DFT results

When Fe on Y's site in cubic Y2O3 (space group Ia-3) (on the Y site with 6 O neighbours at a mean 2.28 Å, net spin 5 μB at charge 0 and 4 μB at charge -1) is calculated with r2SCAN (remark: such values missed their lab check), the E_rel (q = 0, from the q = -1 geometry) is 1.08 eV, the Huang-Rhys parameter for charge state 0, from the relaxed geometry of charge state -1 is 20, the ħω_eff, charge state q = 0, along the 0/-1 configuration coordinate is 49 meV, the E_rel (q = -1, from the q = 0 geometry) is 1.06 eV, the Huang-Rhys parameter for charge state -1, from the relaxed geometry of charge state 0 is 21 and the ħω_eff, charge state q = -1, along the 0/-1 configuration coordinate is 44 meV.
When the Tc_Si defect in β-silicon nitride (N↑ − N↓ equivalent to 1 μB at q = -2 and 0 μB at q = -3, higher-lying local minimum at q = -3) is calculated with HISS (remark: one charge is never the lowest (negative U); a lower electronic state was found; such values missed their lab check), the E_rel (q = -2, from the q = -3 geometry) is 1.07 eV, the Huang-Rhys parameter for charge state -2, from the relaxed geometry of charge state -3 is 37, the ħω_eff, charge state q = -2, along the -2/-3 configuration coordinate is 24 meV, the E_rel (q = -3, from the q = -2 geometry) is 1.00 eV, the Huang-Rhys parameter for charge state -3, from the relaxed geometry of charge state -2 is 29 and the ħω_eff, charge state q = -3, along the -2/-3 configuration coordinate is 29 meV.
We ran DD-r2SCAN on the Cr_Al defect in aluminum nitride (M_tot = 2 μ_B at q = +1, M_tot = 3 μ_B at q = 0) (remark: such values missed their lab check) and found that its E_rel (q = +1, from the q = 0 geometry) is 0.92 eV, its Huang-Rhys parameter for charge state +1, from the relaxed geometry of charge state 0 is 12, its ħω_eff, charge state q = +1, along the +1/0 configuration coordinate is 73 meV, its E_rel (q = 0, from the q = +1 geometry) is 0.97 eV, its Huang-Rhys parameter for charge state 0, from the relaxed geometry of charge state +1 is 13 and its ħω_eff, charge state q = 0, along the +1/0 configuration coordinate is 70 meV.
When the Pt_C defect in cubic diamond (carbon) (M_tot = 0 μ_B at q = +2, M_tot = 1 μ_B at q = +1) is calculated with DD-r2SCAN (remark: such values missed their lab check), the E_rel (q = +2, from the q = +1 geometry) is 0.29 eV, the Huang-Rhys parameter for charge state +2, from the relaxed geometry of charge state +1 is 9.1, the ħω_eff, charge state q = +2, along the +2/+1 configuration coordinate is 31 meV, the E_rel (q = +1, from the q = +2 geometry) is 0.28 eV, the Huang-Rhys parameter for charge state +1, from the relaxed geometry of charge state +2 is 9.1 and the ħω_eff, charge state q = +1, along the +2/+1 configuration coordinate is 30 meV.
When the Li_Be defect in wurtzite beryllium oxide (space group #186) (M_tot = 2 μ_B at q = +1, M_tot = 1 μ_B at q = 0) is calculated with HSE06 (remark: from an extrapolated curve; such values missed their lab check), the E_rel (q = +1, from the q = 0 geometry) is 0.89 eV and the Huang-Rhys parameter for charge state +1, from the relaxed geometry of charge state 0 is 9.8.
We ran HSE06 on vanadium substituting for boron in cubic boron nitride (M_tot = 1 μ_B at q = +1, M_tot = 2 μ_B at q = 0) (remark: such values missed their lab check) and found that its E_rel (q = +1, from the q = 0 geometry) is 0.51 eV, its Huang-Rhys parameter for charge state +1, from the relaxed geometry of charge state 0 is 4.3, its ħω_eff, charge state q = +1, along the +1/0 configuration coordinate is 106 meV, its E_rel (q = 0, from the q = +1 geometry) is 0.54 eV, its Huang-Rhys parameter for charge state 0, from the relaxed geometry of charge state +1 is 4.4 and its ħω_eff, charge state q = 0, along the +1/0 configuration coordinate is 110 meV.
When the N_i defect in α-alumina (M_tot = 0 μ_B at q = +3, M_tot = 1 μ_B at q = +2) is calculated with r2SCAN (remark: the same atoms are lower as another defect; a lower electronic state was found; such values missed their lab check), the E_rel (q = +3, from the q = +2 geometry) is 1.63 eV, the Huang-Rhys parameter for charge state +3, from the relaxed geometry of charge state +2 is 25, the ħω_eff, charge state q = +3, along the +3/+2 configuration coordinate is 57 meV, the E_rel (q = +2, from the q = +3 geometry) is 5.15 eV, the Huang-Rhys parameter for charge state +2, from the relaxed geometry of charge state +3 is 110 and the ħω_eff, charge state q = +2, along the +3/+2 configuration coordinate is 46 meV.
We ran HISS on the Ta_Hf-N_O complex in monoclinic hafnium oxide (O site in a shell of 4 Hf, mean radius 2.20 Å, charge states -1 and -2 with net moments of 1 μB and 2 μB respectively) (remark: the pair isn't bound at some charges; such values missed their lab check) and found that its E_rel (q = -1, from the q = -2 geometry) is 0.86 eV, its Huang-Rhys parameter for charge state -1, from the relaxed geometry of charge state -2 is 14, its ħω_eff, charge state q = -1, along the -1/-2 configuration coordinate is 55 meV, its E_rel (q = -2, from the q = -1 geometry) is 0.78 eV, its Huang-Rhys parameter for charge state -2, from the relaxed geometry of charge state -1 is 13 and its ħω_eff, charge state q = -2, along the -1/-2 configuration coordinate is 51 meV.
When the Ir_Ga defect in gallium arsenide (M_tot = 2 μ_B at q = 0, M_tot = 3 μ_B at q = -1) is calculated with DD-r2SCAN (remark: the spin is unsure; such values missed their lab check), the E_rel (q = 0, from the q = -1 geometry) is 0.13 eV, the Huang-Rhys parameter for charge state 0, from the relaxed geometry of charge state -1 is 8.7, the ħω_eff, charge state q = 0, along the 0/-1 configuration coordinate is 14 meV, the E_rel (q = -1, from the q = 0 geometry) is 0.14 eV, the Huang-Rhys parameter for charge state -1, from the relaxed geometry of charge state 0 is 8.9 and the ħω_eff, charge state q = -1, along the 0/-1 configuration coordinate is 14 meV.
When Cl on O's site in monoclinic ZrO2 (space group P21/c) (on the O site with 3 Zr neighbours at a mean 2.09 Å, net spin 0 μB at charge +3 and 1 μB at charge +2, in a metastable form at charge +2) is calculated with HSE06 (remark: it has rearranged away from the named sites; the same atoms are lower as another defect; one charge is never the lowest (negative U); such values missed their lab check), the E_rel (q = +2, from the q = +3 geometry) is 3.51 eV.
We ran r2SCAN on the W_In-Sn_In complex in IGZO (space group #10) (cations ordered, sites In with 6 O at a mean 2.19 Å and In with 6 O at a mean 2.19 Å, net moment 1 μB at charge +3 and 2 μB at charge +2, taken in its metastable configuration at charge +3) (remark: the pair isn't bound at some charges; from an extrapolated curve; such values missed their lab check) and found that its E_rel (q = +2, from the q = +3 geometry) is 0.80 eV and its Huang-Rhys parameter for charge state +2, from the relaxed geometry of charge state +3 is 20.
When the P_O defect in rutile tin dioxide (space group #136) (N↑ − N↓ equivalent to 0 μB at q = +7 and 1 μB at q = +6, higher-lying local minimum at q = +6) is calculated with HISS (remark: it has rearranged away from the named sites; one charge is never the lowest (negative U); an unsure charge correction; such values missed their lab check), the E_rel (q = +7, from the q = +6 geometry) is 1.14 eV, the Huang-Rhys parameter for charge state +7, from the relaxed geometry of charge state +6 is 39, the ħω_eff, charge state q = +7, along the +7/+6 configuration coordinate is 24 meV, the ħω_eff, charge state q = +6, along the +7/+6 configuration coordinate is 22 meV and the spectral width of the emission at T = 0 K (h⁺ capture, initial q = +6) is 0.50 eV.
We ran r2SCAN on the Os_Ti defect in rutile (titanium dioxide) (M_tot = 1 μ_B at q = +3, M_tot = 2 μ_B at q = +2) (remark: depends on the cell's size; such values missed their lab check) and found that its E_rel (q = +3, from the q = +2 geometry) is 0.64 eV, its Huang-Rhys parameter for charge state +3, from the relaxed geometry of charge state +2 is 11, its ħω_eff, charge state q = +3, along the +3/+2 configuration coordinate is 48 meV, its E_rel (q = +2, from the q = +3 geometry) is 0.62 eV, its Huang-Rhys parameter for charge state +2, from the relaxed geometry of charge state +3 is 10 and its ħω_eff, charge state q = +2, along the +3/+2 configuration coordinate is 48 meV.
When the H_i-V_O complex in low quartz (silica) (M_tot = 0 μ_B at q = +1, M_tot = 1 μ_B at q = 0) is calculated with HSE06 (remark: one charge is never the lowest (negative U); from an extrapolated curve; such values missed their lab check), the E_rel (q = 0, from the q = +1 geometry) is 3.46 eV.
When Ta on Ga's site in CuAu-I ordered InGaAs2 (space group P-4m2) (net spin 0 μB at charge +2 and 1 μB at charge +1) is calculated with HISS (remark: such values missed their lab check), the E_rel (q = +2, from the q = +1 geometry) is 0.15 eV, the Huang-Rhys parameter for charge state +2, from the relaxed geometry of charge state +1 is 7.1, the ħω_eff, charge state q = +2, along the +2/+1 configuration coordinate is 21 meV, the E_rel (q = +1, from the q = +2 geometry) is 0.16 eV, the Huang-Rhys parameter for charge state +1, from the relaxed geometry of charge state +2 is 6.9 and the ħω_eff, charge state q = +1, along the +2/+1 configuration coordinate is 22 meV.
When the Sn_Zn defect in zinc telluride (M_tot = 0 μ_B at q = +2, M_tot = 1 μ_B at q = +1) is calculated with r2SCAN (remark: such values missed their lab check), the E_rel (q = +2, from the q = +1 geometry) is 0.27 eV, the Huang-Rhys parameter for charge state +2, from the relaxed geometry of charge state +1 is 18, the ħω_eff, charge state q = +2, along the +2/+1 configuration coordinate is 15 meV, the E_rel (q = +1, from the q = +2 geometry) is 0.30 eV, the Huang-Rhys parameter for charge state +1, from the relaxed geometry of charge state +2 is 20 and the ħω_eff, charge state q = +1, along the +2/+1 configuration coordinate is 15 meV.
When Sc on Hf's site in HfZrO4 (space group Pc) (net spin 2 μB at charge +1 and 1 μB at charge 0) is calculated with HISS (remark: the same atoms are lower as another defect; such values missed their lab check), the E_rel (q = +1, from the q = 0 geometry) is 1.35 eV, the Huang-Rhys parameter for charge state +1, from the relaxed geometry of charge state 0 is 34, the ħω_eff, charge state q = +1, along the +1/0 configuration coordinate is 35 meV, the E_rel (q = 0, from the q = +1 geometry) is 1.43 eV, the Huang-Rhys parameter for charge state 0, from the relaxed geometry of charge state +1 is 34 and the ħω_eff, charge state q = 0, along the +1/0 configuration coordinate is 38 meV.
When the Sb_B defect in cubic boron arsenide (space group #216) (M_tot = 0 μ_B at q = +2, M_tot = 1 μ_B at q = +1) is calculated with DD-r2SCAN (remark: such values missed their lab check), the E_rel (q = +2, from the q = +1 geometry) is 0.09 eV, the Huang-Rhys parameter for charge state +2, from the relaxed geometry of charge state +1 is 2.6, the ħω_eff, charge state q = +2, along the +2/+1 configuration coordinate is 34 meV, the E_rel (q = +1, from the q = +2 geometry) is 0.09 eV, the Huang-Rhys parameter for charge state +1, from the relaxed geometry of charge state +2 is 2.6 and the ħω_eff, charge state q = +1, along the +2/+1 configuration coordinate is 32 meV.
We ran r2SCAN on the As_Ge defect in rutile germanium dioxide (M_tot = 1 μ_B at q = 0, M_tot = 0 μ_B at q = -1) (remark: one charge is never the lowest (negative U); one charge would lose its carrier to a band; from an extrapolated curve; such values missed their lab check) and found that its E_rel (q = -1, from the q = 0 geometry) is 0.74 eV and its Huang-Rhys parameter for charge state -1, from the relaxed geometry of charge state 0 is 11.
We ran HSE06 on the As_O defect in c-indium oxide (M_tot = 1 μ_B at q = +4, M_tot = 0 μ_B at q = +3) (remark: it has rearranged away from the named sites; one charge is never the lowest (negative U); such values missed their lab check) and found that its E_rel (q = +4, from the q = +3 geometry) is 0.95 eV, its Huang-Rhys parameter for charge state +4, from the relaxed geometry of charge state +3 is 47, its ħω_eff, charge state q = +4, along the +4/+3 configuration coordinate is 17 meV, its E_rel (q = +3, from the q = +4 geometry) is 0.95 eV, its Huang-Rhys parameter for charge state +3, from the relaxed geometry of charge state +4 is 43 and its ħω_eff, charge state q = +3, along the +4/+3 configuration coordinate is 18 meV.
We ran DD-r2SCAN on the Bi_Si-Bi_Si complex in silicon (M_tot = 0 μ_B at q = +2, M_tot = 1 μ_B at q = +1) (remark: one charge is never the lowest (negative U); the pair isn't bound at some charges; such values missed their lab check) and found that its E_rel (q = +2, from the q = +1 geometry) is 0.02 eV, its Huang-Rhys parameter for charge state +2, from the relaxed geometry of charge state +1 is 1.0, its ħω_eff, charge state q = +2, along the +2/+1 configuration coordinate is 19 meV, its E_rel (q = +1, from the q = +2 geometry) is 0.02 eV, its Huang-Rhys parameter for charge state +1, from the relaxed geometry of charge state +2 is 0.87 and its ħω_eff, charge state q = +1, along the +2/+1 configuration coordinate is 17 meV.
We ran HISS on P on Si's site next to a vacancy of Si in zinc-blende SiGe (space group F-43m) (an ordered alloy, net spin 0 μB at charge +1 and 1 μB at charge 0) (remark: the same atoms are lower as another defect; the spin is unsure; a lower electronic state was found; such values missed their lab check) and found that its E_rel (q = +1, from the q = 0 geometry) is 0.17 eV, its Huang-Rhys parameter for charge state +1, from the relaxed geometry of charge state 0 is 18, its ħω_eff, charge state q = +1, along the +1/0 configuration coordinate is 10 meV, its E_rel (q = 0, from the q = +1 geometry) is 0.22 eV, its Huang-Rhys parameter for charge state 0, from the relaxed geometry of charge state +1 is 20 and its ħω_eff, charge state q = 0, along the +1/0 configuration coordinate is 11 meV.
When the Li_Ga-Ge_Ga complex in gallium nitride (M_tot = 2 μ_B at q = +1, M_tot = 1 μ_B at q = 0) is calculated with HSE06 (remark: from an extrapolated curve; such values missed their lab check), the E_rel (q = +1, from the q = 0 geometry) is 0.60 eV and the Huang-Rhys parameter for charge state +1, from the relaxed geometry of charge state 0 is 15.
When the N_O defect in sinoite (disilicon dinitride oxide) (M_tot = 1 μ_B at q = 0, M_tot = 0 μ_B at q = -1) is calculated with r2SCAN (remark: such values missed their lab check), the E_rel (q = 0, from the q = -1 geometry) is 0.92 eV, the Huang-Rhys parameter for charge state 0, from the relaxed geometry of charge state -1 is 15, the ħω_eff, charge state q = 0, along the 0/-1 configuration coordinate is 51 meV, the E_rel (q = -1, from the q = 0 geometry) is 1.05 eV, the Huang-Rhys parameter for charge state -1, from the relaxed geometry of charge state 0 is 18 and the ħω_eff, charge state q = -1, along the 0/-1 configuration coordinate is 50 meV.